Calculated properties

C3Ge2Si5 [Imm2, orthorhombic]
functional: HSE06
volume: 13.4 Å³ per atom

AsMg2O6Sb [Cmcm, orthorhombic]
functional: r2SCAN+D4
calculated band gap: 3.66 eV

SrFeCoSi2 [I-4m2]
functional: MS-B86bl
volume: 16.8 Å³ per atom

beta-Ge2Mo, [100] axis strained uniaxially by -3.6%
functional: PET-MAD-S 1.6 (machine-learned potential)
remark: without LO-TO splitting
highest zone-center phonon: 249 cm⁻¹